Simulation summary

We ran DFT-r2SCAN on HgZn4S5 (space group I-4m2) and found that its energy of formation is -0.83 eV per atom. We ran r2SCAN+D3(BJ) on TiAs2O6F2 (space group #164) (remark: doubtful) and found that its hole mass (harmonic mean over directions) is 2.065 m_e. When HfTiMo2 (space group #123) is calculated with DFT-PBEsol, the resistivity times mean free path, ρλ (in the basal plane) is 4.254 10⁻¹⁶ Ω m² and the resistivity times mean free path, ρλ (along c) is 4.679 10⁻¹⁶ Ω m². We ran DFT-r2SCAN on In4Ga2P3As3 (space group #156) (pressurized to 4 GPa) and found that its lattice constant a is 4.066 Å, its lattice constant c is 20.02 Å, its density is 5.307 g/cm³ and its mean distance to the nearest neighbour is 2.446 Å.